Simulation summary

Within r2SCAN+rVV10, AgK₂PSe₄ [No. 70] is found to have a per-atom electron population of the occupied K(3p) states of 6.0, a centroid of the occupied K 3p PDOS (E_VBM = 0) of -13.60 eV, a per-atom electron population of the occupied Ag(4d) states of 9.9, a centroid of the occupied Ag 4d PDOS (E_VBM = 0) of -3.19 eV, a per-atom electron population of the occupied P(3p) states of 3.0 and a per-atom electron population of the occupied Se(4p) states of 4.7.
NiCuSeS [No. 160] was studied in DFT-r2SCAN, where its per-atom electron population of the occupied S(3p) states equals 4.8 and its band center ε_3p − EF of occupied S states equals -3.88 eV.
La2MgSn [P4/mmm] was studied in DFT-r2SCAN, where its per-atom electron population of the occupied Sn(5p) states equals 3.0 and its band center ε_5p − EF of occupied Sn states equals -1.85 eV.
Within DFT-r2SCAN, GaPdCoTi [No. 216] is found to have a per-atom electron population of the occupied Ga(4s) states of 1.2, a band center ε_4s − EF of occupied Ga states of -7.59 eV, a per-atom electron population of the occupied Ga(4p) states of 2.7 and a band center ε_4p − EF of occupied Ga states of -3.61 eV.
MoTiAs₄ [No. 8] was studied in DFT-r2SCAN, where its per-atom electron population of the occupied Ti(3d) states equals 3.0, its band center ε_3d − EF of occupied Ti states equals -2.01 eV, its per-atom electron population of the occupied Mo(4d) states equals 5.3, its band center ε_4d − EF of occupied Mo states equals -2.98 eV, its per-atom electron population of the occupied As(4s) states equals 1.6 and its band center ε_4s − EF of occupied As states equals -11.18 eV.
Within DFT-r2SCAN, SnPt₃Ni [No. 62] is found to have a per-atom electron population of the occupied Ni(3d) states of 8.7, a band center ε_3d − EF of occupied Ni states of -2.08 eV, a per-atom electron population of the occupied Pt(5d) states of 9.1, a band center ε_5d − EF of occupied Pt states of -3.58 eV, a per-atom electron population of the occupied Sn(5s) states of 1.4 and a band center ε_5s − EF of occupied Sn states of -8.58 eV.
La2SnTe [C2/c] was studied in r2SCAN+rVV10, where its per-atom electron population of the occupied La(5d) states equals 2.0, its band center ε_5d − EF of occupied La states equals -2.00 eV, its per-atom electron population of the occupied La(4f) states equals 0.1, its band center ε_4f − EF of occupied La states equals -1.36 eV, its per-atom electron population of the occupied Sn(5s) states equals 1.4 and its band center ε_5s − EF of occupied Sn states equals -6.44 eV.
Au₅AgNb₄ [No. 123] was studied in DFT-r2SCAN, where its per-atom electron population of the occupied Nb(4d) states equals 4.3, its band center ε_4d − EF of occupied Nb states equals -2.31 eV, its per-atom electron population of the occupied Ag(4d) states equals 9.9, its band center ε_4d − EF of occupied Ag states equals -4.61 eV, its per-atom electron population of the occupied Au(5d) states equals 9.6 and its band center ε_5d − EF of occupied Au states equals -5.24 eV.
UInFeS₃ [No. 63] was studied in DFT-r2SCAN, where its per-atom electron population of the occupied Fe(3d) states equals 6.5, its band center ε_3d − EF of occupied Fe states equals -3.31 eV, its per-atom electron population of the occupied In(5s) states equals 1.9, its band center ε_5s − EF of occupied In states equals -3.73 eV, its per-atom electron population of the occupied In(5p) states equals 0.9 and its per-atom electron population of the occupied U(6d) states equals 2.6.
Within r2SCAN+rVV10, AuNa₂K₃P₂ [No. 194] is found to have a per-atom electron population of the occupied K(3p) states of 6.0, a centroid of the occupied K 3p PDOS (E_VBM = 0) of -14.83 eV, a per-atom electron population of the occupied Au(5d) states of 9.7, a centroid of the occupied Au 5d PDOS (E_VBM = 0) of -4.25 eV, a per-atom electron population of the occupied P(3p) states of 4.6 and a centroid of the occupied P 3p PDOS (E_VBM = 0) of -1.32 eV.
Within DFT-r2SCAN, AlGaCu₂La [No. 129] is found to have a per-atom electron population of the occupied La(5d) states of 2.3, a band center ε_5d − EF of occupied La states of -2.17 eV, a per-atom electron population of the occupied La(4f) states of 0.1, a band center ε_4f − EF of occupied La states of -1.70 eV, a per-atom electron population of the occupied Cu(3d) states of 9.7 and a band center ε_3d − EF of occupied Cu states of -3.27 eV.
Ag₂Gd₂SeS₃ [No. 8] was studied in DFT-r2SCAN, where its per-atom electron population of the occupied Ag(4d) states equals 9.8, its centroid of the occupied Ag 4d PDOS (E_VBM = 0) equals -3.64 eV, its per-atom electron population of the occupied Gd(5d) states equals 1.8, its per-atom electron population of the occupied Gd(4f) states equals 7.1, its centroid of the occupied Gd 4f PDOS (E_VBM = 0) equals -5.01 eV and its per-atom electron population of the occupied Se(4p) states equals 4.7.
SnTl₅Ca₆ [No. 65] was studied in DFT-r2SCAN, where its per-atom electron population of the occupied Sn(5p) states equals 3.6 and its band center ε_5p − EF of occupied Sn states equals -1.80 eV.
Ir₂Fe₃Y₂B₄ [No. 69] was studied in DFT-r2SCAN, where its per-atom electron population of the occupied Y(4d) states equals 2.0, its band center ε_4d − EF of occupied Y states equals -3.11 eV, its per-atom electron population of the occupied Fe(3d) states equals 6.9, its band center ε_3d − EF of occupied Fe states equals -2.15 eV, its per-atom electron population of the occupied Ir(5d) states equals 7.8 and its band center ε_5d − EF of occupied Ir states equals -3.67 eV.
HfPb₂S₄ [No. 55] was studied in r2SCAN+rVV10, where its per-atom electron population of the occupied Pb(6s) states equals 1.9, its centroid of the occupied Pb 6s PDOS (E_VBM = 0) equals -7.08 eV, its per-atom electron population of the occupied Pb(6p) states equals 1.5, its per-atom electron population of the occupied Hf(5d) states equals 2.5, its per-atom electron population of the occupied S(3p) states equals 4.7 and its centroid of the occupied S 3p PDOS (E_VBM = 0) equals -2.62 eV.
Co₃LaO₆ [No. 12] was studied in r2SCAN+U, where its per-atom electron population of the occupied La(5d) states equals 1.0, its centroid of the occupied La 5d PDOS (E_VBM = 0) equals -3.79 eV, its per-atom electron population of the occupied La(4f) states equals 0.2, its centroid of the occupied La 4f PDOS (E_VBM = 0) equals -2.39 eV, its per-atom electron population of the occupied Co(3d) states equals 7.2 and its centroid of the occupied Co 3d PDOS (E_VBM = 0) equals -2.00 eV.
Within DFT-r2SCAN, In₅Zn₂Y₄ [No. 10] is found to have a per-atom electron population of the occupied Y(4d) states of 2.3, a band center ε_4d − EF of occupied Y states of -1.88 eV, a per-atom electron population of the occupied Zn(3d) states of 9.9, a band center ε_3d − EF of occupied Zn states of -7.41 eV, a per-atom electron population of the occupied In(5s) states of 1.2 and a band center ε_5s − EF of occupied In states of -5.63 eV.
NpInCuSe₃ [No. 63] was studied in r2SCAN+rVV10, where its per-atom electron population of the occupied Cu(3d) states equals 9.7, its centroid of the occupied Cu 3d PDOS (E_VBM = 0) equals -2.40 eV, its per-atom electron population of the occupied In(5s) states equals 1.9, its centroid of the occupied In 5s PDOS (E_VBM = 0) equals -3.12 eV, its per-atom electron population of the occupied In(5p) states equals 1.0 and its per-atom electron population of the occupied Np(6d) states equals 2.4.
Tl₂GeI₂Cl₂ [No. 139] was studied in r2SCAN+rVV10, where its per-atom electron population of the occupied Tl(6s) states equals 2.0, its centroid of the occupied Tl 6s PDOS (E_VBM = 0) equals -4.98 eV, its per-atom electron population of the occupied Tl(6p) states equals 0.8, its per-atom electron population of the occupied Ge(4s) states equals 1.9, its centroid of the occupied Ge 4s PDOS (E_VBM = 0) equals -6.91 eV and its per-atom electron population of the occupied Ge(4p) states equals 1.7.
Within DFT-r2SCAN, Sn₂AgSr₈ [No. 12] is found to have a per-atom electron population of the occupied Ag(4d) states of 9.9, a band center ε_4d − EF of occupied Ag states of -4.69 eV, a per-atom electron population of the occupied Sn(5s) states of 1.8, a band center ε_5s − EF of occupied Sn states of -7.09 eV, a per-atom electron population of the occupied Sn(5p) states of 4.4 and a band center ε_5p − EF of occupied Sn states of -1.65 eV.
SnFe₈Zr₃ [No. 160] was studied in DFT-r2SCAN, where its per-atom electron population of the occupied Zr(4d) states equals 3.2, its band center ε_4d − EF of occupied Zr states equals -2.27 eV, its per-atom electron population of the occupied Fe(3d) states equals 6.8, its band center ε_3d − EF of occupied Fe states equals -2.43 eV, its per-atom electron population of the occupied Sn(5s) states equals 1.4 and its band center ε_5s − EF of occupied Sn states equals -8.31 eV.
IrHf₄As [No. 124] was studied in DFT-r2SCAN, where its per-atom electron population of the occupied Hf(5d) states equals 3.0, its band center ε_5d − EF of occupied Hf states equals -2.04 eV, its per-atom electron population of the occupied Ir(5d) states equals 7.9, its band center ε_5d − EF of occupied Ir states equals -3.54 eV, its per-atom electron population of the occupied As(4s) states equals 1.5 and its band center ε_4s − EF of occupied As states equals -12.12 eV.
Within DFT-r2SCAN, SrTaF7 [P21/m] is found to have a per-atom electron population of the occupied Ta(5d) states of 2.0, a centroid of the occupied Ta 5d PDOS (E_VBM = 0) of -3.63 eV, a per-atom electron population of the occupied F(2p) states of 5.6 and a centroid of the occupied F 2p PDOS (E_VBM = 0) of -1.84 eV.
VSr₂F₇ [No. 14] was studied in r2SCAN+U, where its per-atom electron population of the occupied V(3d) states equals 2.9, its centroid of the occupied V 3d PDOS (E_VBM = 0) equals -2.15 eV, its per-atom electron population of the occupied F(2p) states equals 5.7 and its centroid of the occupied F 2p PDOS (E_VBM = 0) equals -4.20 eV.